Calculated properties

## Ni on the Sc sublattice at the Σ5 (210)[001] symmetric tilt GB of Cu3Au-type Al3Sc, solute concentration at the boundary of 1 atom/1.12 nm²
PBEsol results
remark: not checked against measurements; the solute relaxes over 1 Å off that site
E_seg,min (from a substitutional site in bulk Al3Sc, negative if bound): -1.13 eV